DFT results

Calculations on W₃NbSe₆Te₂ (space group P6̄m2, #187) with DFT-LDA (remark: doubtful: it includes the strain energy of another functional's geometry) yield a formation energy per atom of -0.5 eV/atom.

Calculations on Nb₂CuLaO₇Cl (space group P4/mmm, #123) with DFT (PBEsol) yield a formation energy per atom of -2.5 eV/atom.

With PET-OMat-S (machine-learned potential), we obtain for Al₂Ag₂NiRhTi₂ (space group Fmm2, #42) a formation energy per atom of -0.3 eV/atom.

With AM05, we obtain for Al₂ZnNi₅ (space group Cmmm, #65) (remark: doubtful: it includes the strain energy of another functional's geometry) a formation energy per atom of -0.5 eV/atom.